Relaxed structures from a DFT study of Zr on Au's site at the 1/2⟨110⟩ edge dislocation in Au (Fm-3m)

They can include metastable forms and reference structures, such as a clean host or a free molecule. Learned potentials proposed many of the starting structures, and made any amorphous part.

The defect in the dipole's cell (Au743Zr), relaxed in PBEsol with the first 500 atoms held:
744
Lattice="45.2454 0 0 0.075 28.1256 2.5003 0 0 10.0012" pbc="T T T"
Au 8.725 1.284 0.74
Au 23.876 1.319 0.722
Au 11.742 1.388 0.701
Au 14.77 1.437 0.68
Au 17.816 1.442 0.676
Au 20.855 1.407 0.688
Au 36.059 7.801 0.727
Au 38.954 7.782 0.73
Au 41.85 7.791 0.73
Au 44.748 7.834 0.726
Au 2.397 7.917 0.72
Au 30.279 7.947 0.721
Au 33.164 7.853 0.723
Au 5.265 8.04 0.729
Au 27.429 8.082 0.746
Au 2.692 1.002 0.824
Au 5.706 1.143 0.784
Au 26.898 1.184 0.766
Au 8.085 8.195 0.786
Au 24.631 8.24 0.828
Au 41.935 0.827 0.868
Au 44.934 0.892 0.854
Au 10.857 8.327 0.906
Au 21.872 8.342 0.965
Au 19.122 8.338 1.106
Au 13.607 8.359 1.054
Au 16.362 8.323 1.15
Au 13.216 3.692 1.431
Au 16.287 3.703 1.404
Au 19.368 3.695 1.414
Au 7.133 3.493 1.539
Au 25.469 3.533 1.517
Au 10.166 3.622 1.484
Au 22.427 3.647 1.46
Au 37.453 3.122 1.637
Au 40.42 3.116 1.639
Au 1.121 3.234 1.616
Au 43.388 3.154 1.634
Au 31.498 3.261 1.604
Au 4.117 3.352 1.584
Au 28.494 3.389 1.567
Au 0.866 10.234 1.57
Au 43.256 10.17 1.56
Au 3.706 10.35 1.588
Au 6.524 10.511 1.628
Au 26.188 10.561 1.65
Au 9.333 10.673 1.691
Au 23.378 10.706 1.72
Au 3.58 17.543 1.659
Au 6.395 17.71 1.705
Au 9.23 17.838 1.727
Au 12.082 17.915 1.736
Au 14.941 17.947 1.742
Au 17.8 17.95 1.741
Au 20.657 17.926 1.733
Au 12.148 10.764 1.77
Au 14.959 10.774 1.836
Au 17.758 10.766 1.849
Au 20.563 10.766 1.799
Au 14.734 5.961 2.128
Au 17.836 5.956 2.11
Au 11.62 5.932 2.216
Au 20.948 5.943 2.174
Au 27.104 5.74 2.337
Au 8.536 5.837 2.303
Au 24.056 5.868 2.272
Au 38.944 5.437 2.425
Au 33.065 5.519 2.405
Au 36.009 5.46 2.419
Au 41.877 5.451 2.424
Au 44.818 5.5 2.414
Au 2.53 5.586 2.391
Au 30.101 5.614 2.378
Au 5.511 5.705 2.356
Au 44.653 12.575 2.41
Au 2.242 12.672 2.435
Au 22.379 27.209 2.439
Au 13.37 27.258 2.431
Au 16.373 27.289 2.425
Au 19.377 27.273 2.427
Au 5.064 12.825 2.466
Au 7.881 12.995 2.504
Au 24.837 13.035 2.514
Au 10.707 13.117 2.546
Au 2.024 19.863 2.49
Au 4.35 26.916 2.527
Au 7.366 27.061 2.485
Au 25.385 27.099 2.469
Au 10.372 27.181 2.451
Au 22.01 13.134 2.558
Au 13.537 13.169 2.586
Au 16.361 13.175 2.608
Au 19.182 13.169 2.596
Au 4.832 20.02 2.564
Au 7.691 20.152 2.58
Au 10.581 20.245 2.574
Au 13.479 20.298 2.568
Au 16.376 20.317 2.565
Au 19.271 20.307 2.564
Au 22.166 20.265 2.566
Au 1.331 26.782 2.569
Au 10.233 1.343 3.22
Au 25.387 1.255 3.243
Au 13.253 1.419 3.188
Au 16.292 1.444 3.176
Au 19.338 1.43 3.18
Au 22.366 1.37 3.203
Au 34.611 7.822 3.225
Au 37.507 7.788 3.229
Au 40.402 7.783 3.231
Au 43.299 7.808 3.229
Au 0.952 7.87 3.223
Au 31.719 7.895 3.221
Au 3.836 7.973 3.221
Au 28.848 8.009 3.228
Au 6.682 8.115 3.25
Au 1.189 0.941 3.341
Au 4.198 1.07 3.305
Au 7.216 1.216 3.263
Au 26.023 8.162 3.279
Au 9.475 8.27 3.34
Au 0.808 15.003 3.265
Au 3.63 15.142 3.306
Au 6.448 15.313 3.343
Au 43.435 0.854 3.363
Au 23.248 8.304 3.393
Au 9.273 15.454 3.371
Au 12.109 15.536 3.394
Au 20.619 15.545 3.396
Au 23.454 15.48 3.37
Au 14.947 15.566 3.411
Au 17.783 15.567 3.412
Au 6.047 22.423 3.434
Au 9.021 22.534 3.402
Au 11.973 22.612 3.381
Au 20.78 22.63 3.375
Au 14.911 22.654 3.371
Au 17.844 22.66 3.369
Au 12.233 8.358 3.48
Au 20.498 8.352 3.541
Au 3.036 22.29 3.481
Au 14.983 8.34 3.616
Au 17.743 8.322 3.647
Au 14.748 3.701 3.913
Au 17.829 3.701 3.905
Au 20.9 3.68 3.934
Au 26.984 3.461 4.044
Au 8.648 3.562 4.013
Au 23.95 3.597 3.988
Au 11.689 3.666 3.956
Au 35.969 3.141 4.133
Au 38.937 3.113 4.139
Au 41.903 3.13 4.138
Au 32.992 3.211 4.118
Au 44.876 3.189 4.128
Au 2.616 3.289 4.102
Au 29.999 3.321 4.088
Au 5.622 3.421 4.063
Au 41.827 10.155 4.056
Au 44.685 10.196 4.064
Au 2.288 10.285 4.078
Au 5.117 10.426 4.105
Au 27.593 10.475 4.123
Au 2.176 17.46 4.127
Au 7.929 10.596 4.157
Au 24.784 10.642 4.183
Au 10.74 10.73 4.23
Au 4.986 17.629 4.186
Au 7.81 17.78 4.218
Au 10.655 17.883 4.233
Au 13.511 17.936 4.24
Au 19.228 17.942 4.238
Au 22.084 17.901 4.227
Au 16.371 17.952 4.243
Au 4.433 24.638 4.248
Au 7.445 24.777 4.207
Au 10.434 24.886 4.177
Au 22.317 24.912 4.167
Au 13.409 24.956 4.161
Au 16.376 24.985 4.156
Au 19.343 24.97 4.157
Au 21.971 10.748 4.261
Au 13.555 10.776 4.307
Au 19.159 10.769 4.331
Au 1.404 24.503 4.301
Au 16.359 10.767 4.351
Au 16.286 5.958 4.608
Au 19.389 5.955 4.633
Au 22.508 5.913 4.725
Au 13.179 5.955 4.667
Au 7.017 5.772 4.833
Au 25.588 5.808 4.809
Au 10.07 5.893 4.764
Au 37.477 5.444 4.924
Au 40.41 5.44 4.926
Au 1.049 5.539 4.904
Au 34.539 5.485 4.914
Au 43.346 5.471 4.921
Au 4.016 5.642 4.875
Au 31.586 5.562 4.893
Au 28.608 5.674 4.86
Au 0.826 12.616 4.923
Au 11.871 27.226 4.939
Au 20.878 27.247 4.931
Au 14.871 27.28 4.927
Au 17.875 27.287 4.926
Au 3.654 12.743 4.95
Au 6.472 12.912 4.985
Au 9.293 13.065 5.025
Au 23.424 13.094 5.036
Au 3.421 19.942 5.036
Au 2.84 26.845 5.049
Au 5.859 26.99 5.006
Au 8.871 27.126 4.967
Au 23.88 27.16 4.952
Au 12.122 13.151 5.067
Au 14.95 13.175 5.101
Au 17.771 13.173 5.106
Au 20.595 13.158 5.079
Au 6.256 20.09 5.077
Au 9.134 20.204 5.078
Au 12.03 20.277 5.071
Au 14.928 20.312 5.066
Au 17.823 20.316 5.064
Au 20.719 20.291 5.065
Au 45.068 26.729 5.089
Au 8.725 1.284 5.741
Au 23.876 1.319 5.722
Au 11.742 1.388 5.702
Au 14.77 1.437 5.68
Au 17.816 1.442 5.676
Au 20.855 1.407 5.689
Au 36.059 7.801 5.728
Au 38.954 7.782 5.73
Au 41.85 7.791 5.731
Au 44.748 7.834 5.727
Au 2.397 7.917 5.721
Au 30.279 7.947 5.722
Au 33.164 7.853 5.723
Au 5.265 8.04 5.729
Au 27.429 8.082 5.746
Au 2.692 1.002 5.825
Au 5.706 1.143 5.785
Au 26.898 1.184 5.767
Au 8.085 8.195 5.787
Au 24.631 8.24 5.829
Au 2.22 15.065 5.786
Au 5.039 15.228 5.826
Au 41.935 0.827 5.868
Au 44.934 0.892 5.855
Au 10.857 8.327 5.907
Au 7.859 15.39 5.858
Au 10.69 15.503 5.884
Au 22.037 15.52 5.884
Au 13.528 15.556 5.904
Au 16.365 15.569 5.914
Au 19.2 15.56 5.907
Au 7.538 22.482 5.917
Au 10.499 22.578 5.89
Au 13.443 22.638 5.875
Au 19.311 22.649 5.871
Au 22.252 22.601 5.881
Au 16.378 22.661 5.87
Au 21.872 8.342 5.966
Au 1.511 22.229 6.014
Au 4.548 22.358 5.955
Au 19.122 8.338 6.106
Au 13.607 8.359 6.054
Au 16.362 8.323 6.15
Au 13.216 3.692 6.431
Au 16.287 3.703 6.404
Au 19.368 3.695 6.415
Au 7.133 3.493 6.54
Au 25.469 3.533 6.517
Au 10.166 3.622 6.485
Au 22.427 3.648 6.46
Au 37.453 3.122 6.637
Au 40.42 3.116 6.64
Au 1.121 3.234 6.617
Au 43.388 3.154 6.635
Au 31.498 3.261 6.605
Au 4.117 3.352 6.585
Au 28.494 3.389 6.568
Au 0.866 10.234 6.57
Au 43.256 10.17 6.56
Au 3.706 10.35 6.589
Au 6.524 10.511 6.628
Au 26.188 10.561 6.65
Au 9.333 10.673 6.692
Au 23.378 10.706 6.721
Au 3.58 17.543 6.66
Au 6.395 17.71 6.705
Au 9.23 17.838 6.727
Au 12.082 17.915 6.737
Au 14.941 17.947 6.742
Au 17.8 17.95 6.742
Au 20.657 17.926 6.733
Au 5.942 24.71 6.727
Au 8.942 24.836 6.69
Au 11.923 24.926 6.667
Au 20.829 24.947 6.661
Au 23.809 24.867 6.678
Au 14.893 24.976 6.658
Au 17.859 24.983 6.656
Au 12.148 10.764 6.77
Au 14.959 10.774 6.837
Au 17.758 10.766 6.85
Au 20.563 10.766 6.8
Au 2.92 24.567 6.774
Au 14.734 5.961 7.129
Au 17.836 5.956 7.11
Au 11.62 5.933 7.217
Au 20.948 5.943 7.175
Au 27.104 5.74 7.338
Au 8.536 5.837 7.304
Au 24.056 5.868 7.272
Au 38.944 5.437 7.426
Au 33.065 5.519 7.405
Au 36.009 5.46 7.42
Au 41.877 5.451 7.425
Au 44.818 5.5 7.414
Au 2.53 5.586 7.392
Au 30.101 5.614 7.378
Au 5.511 5.705 7.356
Au 44.653 12.575 7.411
Au 2.242 12.672 7.436
Au 22.379 27.209 7.44
Au 13.37 27.258 7.432
Au 16.373 27.289 7.426
Au 19.377 27.273 7.427
Au 5.064 12.825 7.467
Au 7.881 12.995 7.505
Au 24.837 13.035 7.515
Au 10.707 13.117 7.547
Au 2.024 19.863 7.491
Au 4.35 26.916 7.527
Au 7.366 27.061 7.486
Au 25.385 27.099 7.47
Au 10.372 27.181 7.452
Au 22.01 13.134 7.559
Au 13.537 13.169 7.587
Au 16.361 13.175 7.608
Au 19.182 13.169 7.597
Au 4.832 20.02 7.564
Au 7.691 20.152 7.581
Au 10.581 20.245 7.575
Au 13.479 20.298 7.568
Au 16.376 20.317 7.565
Au 19.271 20.307 7.565
Au 22.166 20.265 7.567
Au 1.331 26.782 7.57
Au 10.233 1.343 8.22
Au 25.387 1.255 8.244
Au 13.253 1.419 8.188
Au 16.292 1.444 8.177
Au 19.338 1.43 8.18
Au 22.366 1.37 8.203
Au 34.611 7.822 8.226
Au 37.507 7.788 8.23
Au 40.402 7.783 8.231
Au 43.299 7.808 8.229
Au 0.952 7.87 8.224
Au 31.719 7.895 8.221
Au 3.836 7.973 8.222
Au 28.848 8.009 8.229
Au 1.189 0.941 8.341
Au 4.198 1.07 8.306
Au 7.216 1.216 8.263
Au 6.682 8.115 8.25
Au 26.023 8.162 8.279
Au 9.475 8.27 8.34
Au 0.808 15.003 8.265
Au 3.63 15.142 8.307
Au 6.448 15.313 8.344
Au 43.435 0.854 8.364
Au 23.248 8.304 8.393
Au 9.273 15.454 8.372
Au 12.109 15.536 8.395
Au 20.619 15.545 8.397
Au 23.454 15.48 8.37
Au 14.947 15.566 8.411
Au 17.783 15.567 8.413
Au 6.047 22.423 8.435
Au 9.021 22.534 8.402
Au 11.973 22.612 8.381
Au 20.78 22.63 8.375
Au 14.911 22.654 8.372
Au 17.844 22.66 8.37
Au 12.233 8.358 8.481
Au 20.498 8.352 8.541
Au 3.036 22.29 8.481
Au 14.983 8.34 8.616
Au 17.743 8.322 8.647
Au 14.749 3.701 8.913
Au 17.829 3.701 8.905
Au 20.9 3.68 8.934
Au 26.984 3.461 9.044
Au 8.648 3.562 9.013
Au 23.95 3.597 8.989
Au 11.689 3.666 8.957
Au 35.969 3.141 9.134
Au 38.937 3.113 9.139
Au 41.903 3.13 9.139
Au 32.992 3.211 9.118
Au 44.876 3.189 9.128
Au 2.616 3.289 9.102
Au 29.999 3.321 9.088
Au 5.622 3.421 9.064
Au 41.827 10.155 9.056
Au 44.685 10.196 9.065
Au 2.288 10.285 9.078
Au 5.117 10.426 9.106
Au 27.593 10.475 9.123
Au 2.176 17.46 9.128
Au 7.928 10.596 9.157
Au 24.784 10.642 9.183
Au 10.74 10.73 9.23
Au 4.986 17.629 9.186
Au 7.81 17.78 9.219
Au 10.655 17.883 9.233
Au 13.511 17.936 9.24
Au 19.228 17.942 9.238
Au 22.084 17.901 9.227
Au 16.371 17.952 9.243
Au 4.433 24.638 9.249
Au 7.445 24.777 9.207
Au 10.434 24.886 9.177
Au 22.317 24.912 9.168
Au 13.409 24.956 9.161
Au 16.376 24.985 9.156
Au 19.343 24.97 9.158
Au 21.971 10.748 9.261
Au 13.555 10.776 9.308
Au 19.159 10.769 9.332
Au 1.404 24.503 9.301
Au 16.359 10.767 9.352
Au 16.286 5.958 9.609
Au 19.389 5.955 9.633
Au 22.508 5.913 9.726
Au 13.179 5.955 9.667
Au 7.017 5.772 9.833
Au 25.588 5.808 9.81
Au 10.07 5.893 9.765
Au 37.477 5.444 9.924
Au 40.41 5.44 9.926
Au 1.049 5.539 9.905
Au 34.539 5.485 9.914
Au 43.346 5.471 9.921
Au 4.016 5.642 9.875
Au 31.586 5.562 9.893
Au 28.608 5.674 9.86
Au 0.826 12.616 9.923
Au 11.871 27.226 9.94
Au 20.878 27.247 9.932
Au 14.871 27.28 9.928
Au 17.875 27.287 9.926
Au 3.654 12.743 9.951
Au 6.472 12.912 9.985
Au 9.293 13.065 10.026
Au 23.424 13.094 10.037
Au 3.421 19.942 10.036
Au 2.84 26.845 10.049
Au 5.859 26.99 10.006
Au 8.871 27.126 9.967
Au 23.88 27.16 9.953
Au 12.122 13.151 10.068
Au 14.95 13.175 10.101
Au 17.771 13.173 10.107
Au 20.595 13.158 10.08
Au 6.256 20.09 10.078
Au 9.134 20.204 10.079
Au 12.03 20.277 10.071
Au 14.928 20.312 10.066
Au 17.823 20.316 10.065
Au 20.719 20.291 10.066
Au 45.068 26.729 10.089
Au 2.22 15.065 10.787
Au 5.039 15.228 10.826
Au 7.859 15.39 10.859
Au 10.69 15.503 10.884
Au 22.037 15.52 10.884
Au 13.528 15.556 10.905
Au 16.365 15.569 10.915
Au 19.2 15.56 10.907
Au 7.538 22.482 10.917
Au 10.499 22.578 10.89
Au 13.443 22.638 10.875
Au 19.311 22.649 10.872
Au 22.252 22.601 10.882
Au 16.378 22.661 10.87
Au 1.511 22.229 11.014
Au 4.548 22.358 10.956
Au 5.941 24.71 11.727
Au 8.942 24.836 11.691
Au 11.923 24.926 11.668
Au 20.829 24.947 11.661
Au 23.809 24.867 11.679
Au 14.893 24.976 11.658
Au 17.859 24.983 11.656
Au 2.92 24.567 11.774
Au 32.925 0.916 0.847
Au 29.911 1.042 0.817
Au 35.928 0.845 0.859
Au 38.942 0.818 0.873
Au 34.481 3.17 1.629
Au 40.398 10.147 1.552
Au 34.684 10.188 1.559
Au 37.539 10.155 1.552
Au 31.837 10.263 1.574
Au 29.002 10.39 1.601
Au 0.771 17.39 1.592
Au 31.957 17.416 1.578
Au 29.15 17.576 1.64
Au 26.335 17.744 1.687
Au 23.504 17.861 1.718
Au 39.001 19.778 2.142
Au 41.758 19.739 2.224
Au 36.237 19.768 2.221
Au 33.477 19.798 2.323
Au 38.978 12.532 2.377
Au 41.814 12.535 2.389
Au 33.31 12.602 2.408
Au 36.144 12.551 2.386
Au 30.479 12.706 2.438
Au 44.507 19.747 2.361
Au 30.695 19.897 2.444
Au 27.657 12.871 2.471
Au 27.899 20.059 2.545
Au 28.405 26.954 2.514
Au 25.048 20.186 2.564
Au 34.444 26.711 2.6
Au 37.506 26.68 2.628
Au 40.534 26.655 2.623
Au 43.561 26.691 2.606
Au 31.409 26.825 2.572
Au 37.572 14.932 3.186
Au 40.392 14.924 3.188
Au 43.222 14.933 3.222
Au 34.75 14.955 3.214
Au 31.424 0.972 3.334
Au 28.409 1.108 3.293
Au 31.925 15.032 3.256
Au 29.102 15.181 3.296
Au 26.282 15.352 3.334
Au 37.429 0.82 3.369
Au 40.439 0.816 3.374
Au 34.425 0.871 3.36
Au 26.707 22.465 3.423
Au 23.729 22.566 3.391
Au 29.713 22.328 3.467
Au 32.763 22.217 3.554
Au 45.216 22.18 3.559
Au 39.006 22.139 3.697
Au 42.1 22.133 3.653
Au 35.948 22.16 3.696
Au 38.988 17.336 3.943
Au 36.185 17.339 3.963
Au 41.792 17.317 3.974
Au 33.374 17.376 4.028
Au 38.968 10.147 4.051
Au 33.259 10.218 4.064
Au 36.111 10.166 4.053
Au 30.416 10.318 4.085
Au 44.608 17.344 4.053
Au 30.557 17.494 4.109
Au 27.747 17.665 4.164
Au 24.925 17.811 4.205
Au 28.323 24.678 4.24
Au 25.309 24.814 4.193
Au 34.394 24.434 4.347
Au 31.345 24.534 4.308
Au 37.486 24.416 4.403
Au 40.548 24.395 4.397
Au 43.606 24.413 4.357
Au 37.622 19.77 4.686
Au 40.373 19.763 4.671
Au 43.131 19.73 4.787
Au 34.85 19.757 4.77
Au 37.561 12.536 4.879
Au 40.395 12.531 4.88
Au 43.234 12.548 4.899
Au 31.893 12.643 4.921
Au 34.727 12.562 4.898
Au 0.638 19.793 4.932
Au 32.077 19.82 4.885
Au 29.066 12.783 4.952
Au 26.247 12.956 4.992
Au 29.312 19.979 5.009
Au 29.916 26.88 5.047
Au 26.895 27.03 4.991
Au 26.479 20.128 5.055
Au 23.61 20.231 5.067
Au 35.958 26.692 5.099
Au 39.016 26.665 5.13
Au 42.051 26.668 5.118
Au 32.936 26.754 5.087
Au 36.163 14.939 5.696
Au 38.984 14.925 5.683
Au 41.807 14.922 5.701
Au 33.337 14.982 5.733
Au 44.637 14.958 5.744
Au 32.927 0.916 5.848
Au 29.919 1.034 5.814
Au 30.509 15.092 5.776
Au 27.69 15.266 5.814
Au 35.927 0.843 5.864
Au 38.933 0.809 5.871
Au 24.869 15.422 5.853
Au 28.215 22.398 5.947
Au 25.214 22.519 5.902
Au 31.268 22.253 6.033
Au 43.659 22.147 6.107
Au 34.324 22.174 6.093
Au 37.469 22.148 6.199
Au 40.561 22.135 6.186
Au 37.589 17.337 6.447
Au 40.392 17.323 6.45
Au 34.781 17.338 6.488
Au 43.199 17.32 6.512
Au 34.482 3.171 6.63
Au 40.4 10.143 6.551
Au 34.684 10.183 6.561
Au 37.538 10.152 6.552
Au 31.837 10.26 6.574
Au 29 10.384 6.599
Au 0.771 17.392 6.591
Au 31.958 17.41 6.568
Au 29.148 17.572 6.636
Au 26.336 17.743 6.687
Au 23.504 17.861 6.716
Au 26.813 24.748 6.714
Au 45.131 24.448 6.829
Au 32.881 24.468 6.844
Au 29.844 24.596 6.771
Au 35.929 24.43 6.855
Au 39.012 24.403 6.902
Au 42.082 24.398 6.884
Au 41.755 19.74 7.214
Au 36.212 19.769 7.23
Au 38.995 19.772 7.169
Au 33.451 19.763 7.326
Au 36.144 12.548 7.385
Au 38.982 12.519 7.375
Au 41.814 12.535 7.388
Au 33.309 12.599 7.408
Au 30.474 12.693 7.435
Au 44.504 19.748 7.362
Au 27.656 12.868 7.471
Au 30.688 19.883 7.467
Au 27.893 20.056 7.532
Au 28.407 26.952 7.515
Au 25.046 20.184 7.563
Au 34.449 26.711 7.604
Au 37.48 26.667 7.618
Au 40.533 26.658 7.626
Au 43.563 26.692 7.606
Au 31.432 26.809 7.566
Au 37.577 14.919 8.182
Au 40.394 14.919 8.189
Au 43.221 14.933 8.222
Au 34.75 14.956 8.215
Au 31.421 0.971 8.333
Au 28.409 1.108 8.29
Au 31.919 15.02 8.253
Au 29.099 15.17 8.296
Au 26.282 15.35 8.335
Au 37.435 0.824 8.37
Au 40.441 0.816 8.372
Au 34.425 0.872 8.36
Au 26.697 22.461 8.418
Au 23.727 22.566 8.392
Au 29.731 22.32 8.473
Au 32.918 22.18 8.639
Au 35.904 22.172 8.644
Au 45.215 22.178 8.558
Au 39.02 22.143 8.694
Au 42.11 22.129 8.66
Au 38.991 17.329 8.936
Au 41.795 17.317 8.978
Au 33.375 17.394 9.031
Au 36.183 17.358 8.966
Au 38.968 10.147 9.053
Au 33.259 10.22 9.067
Au 36.111 10.168 9.055
Au 30.417 10.318 9.087
Au 44.608 17.342 9.051
Au 30.551 17.476 9.104
Au 27.744 17.661 9.166
Au 24.923 17.809 9.203
Au 28.325 24.672 9.233
Au 25.308 24.815 9.193
Au 31.372 24.516 9.286
Au 37.479 24.416 9.387
Au 40.551 24.395 9.398
Au 43.61 24.412 9.358
Au 34.427 24.463 9.384
Au 37.622 19.769 9.666
Au 40.414 19.76 9.672
Au 43.154 19.729 9.793
Zr 34.836 19.797 9.78
Au 37.56 12.537 9.88
Au 40.395 12.529 9.882
Au 43.233 12.548 9.899
Au 31.893 12.645 9.923
Au 34.727 12.571 9.898
Au 0.651 19.791 9.933
Au 32.053 19.806 9.904
Au 29.066 12.781 9.955
Au 26.248 12.956 9.993
Au 29.258 19.97 10.006
Au 29.919 26.875 10.037
Au 26.897 27.028 9.99
Au 26.452 20.127 10.059
Au 23.597 20.231 10.067
Au 35.977 26.696 10.119
Au 39.017 26.661 10.129
Au 42.052 26.668 10.118
Au 32.93 26.757 10.088
Au 36.161 14.945 10.696
Au 38.982 14.925 10.681
Au 41.806 14.921 10.705
Au 33.337 14.991 10.733
Au 44.637 14.957 10.743
Au 30.511 15.094 10.777
Au 27.691 15.265 10.818
Au 24.869 15.423 10.853
Au 28.196 22.397 10.935
Au 25.213 22.522 10.907
Au 31.234 22.264 10.999
Au 43.663 22.15 11.114
Au 37.447 22.145 11.172
Au 40.548 22.132 11.186
Au 34.402 22.205 11.184
Au 37.594 17.33 11.451
Au 40.39 17.325 11.451
Au 43.202 17.317 11.514
Au 34.779 17.375 11.48
Au 26.813 24.751 11.713
Au 32.849 24.497 11.838
Au 45.132 24.45 11.832
Au 29.835 24.603 11.76
Au 35.966 24.443 11.903
Au 39.006 24.392 11.898
Au 42.08 24.396 11.882
